{"compound": "CoC₄N₂H₈O₄", "space_group": "C2/m", "method": "HSE06+D3", "remark": "doubtful: two programs disagree under rVV10", "calculated band gap Eg [eV]": 3.7}
{"compound": "Mg4SeTe3", "space_group": "R3m", "method": "HSEsol", "calculated band gap Eg [eV]": 2.7}
{"compound": "half-Heusler TiNiGe", "space_group": "F-43m", "method": "PBE0", "calculated band gap Eg [eV]": 1.5}
{"compound": "Bi₂AsS", "space_group": "R-3m", "system": "(11-20) slab, 4.0 Å film", "method": "LDA", "calculated band gap Eg [eV]": 0.0}